DFT results

Compound & System & Theory & Remark & ⁷¹Ga C_Q [MHz] \\
\hline
amorphous InGaZnO4 (cooled at 270 K/ps) & Ga atom (bonded to 4 O; 3.74 Å from the defect) at an O vacancy holding two H (charge 0; as two H on metals; the missing O was bonded to 2 In and 2 Ga; nearest metals Ga at 1.8 Å, In at 2.1 Å, Ga at 2.4 Å, In at 2.5 Å and In at 3.6 Å) & LAK on r2SCAN geometries & such values missed their lab check; a learned potential made the glass & 13.0 \\